First-principles data

Crystal; Symmetry; Case; Method; Remark; Substitution energy [eV]
triclinic C4MoTa4V; No. 2; Zr at the Ta position (Zr_Ta) (site 2 of 2), 1 in 12; DFT (r2SCAN); -; -0.15
hexagonal pentaniobium trisilicide; -; Rh at the Si position (Rh_Si), 1 in 12; r²SCAN+SOC; doubtful: it includes the strain energy of another functional's geometry; 1.09
rhombohedral Bi3Se4; No. 166; Zr at the Bi position (Zr_Bi) (site 2 of 2), 1 in 12; SevenNet-l3i5 (machine-learned potential); doubtful: it includes the strain energy of another functional's geometry; -1.55
rhombohedral CSb2Ta2; No. 166; Nb at the Ta position (Nb_Ta), 1 in 14; rVV10; -; -0.19